DFT results

TlCu₃Se₂ in C2/m, holes by HSE06 + SOC → Seebeck coefficient at 600 K (doping 1e+18 per cm³) 546 μV/K, Seebeck coefficient at 600 K (doping 1e+19 per cm³) 408 μV/K, Seebeck coefficient at 600 K (doping 1e+20 per cm³) 216 μV/K, Seebeck coefficient at 600 K (doping 1e+21 per cm³) 70 μV/K